First-principles data

Calculations on a Ni substitutional on Al in AlAs with DFT (r2SCAN) (remark: this charge state isn't settled) yield a d_min(Ni–As), q = 0 of 2.38 Å and a distance of the Ni atom from the lattice site, charge 0 of 0.05 Å.

With DFT (r2SCAN), we obtain for a Ni interstitial defect in GaAs a d_min(Ni–As), q = +1 of 2.35 Å.

With hybrid DFT (HSE06), we obtain for interstitial Ni in In3AlAs4 in P-43m (an ordered alloy) a d_min(Ni–As), q = +1 of 2.38 Å and a d_min(Ni–As), q = 0 of 2.40 Å.